{"compound": "Hg2As3P", "space_group": "P212121", "system": "temperature: 300", "method": "Boltzmann equation in r²SCAN", "direction-averaged lattice contribution to the thermal conductivity at 300 K from Boltzmann transport theory at the r2SCAN level [W/(m K)]": 0.55, "worst-direction phonon thermal conductivity kph at 300 K (Boltzmann transport, r2SCAN) [W/(m K)]": 0.51, "κL,max/κL,min at 300 K (r2SCAN, BTE)": 1.17, "mean relative phonon linewidth at 300 K (BTE, r2SCAN) [%]": 4.00, "r2SCAN BTE coherent share of κ_lat at 300 K [%]": 15.32}